First-principles data

formula	space group	system	functional	E_vac − E_VBM [eV]
LiNbS3	No. 148	(11-20)-oriented surface, thickness t = 6.1 Å	HSE06@PBE	7.0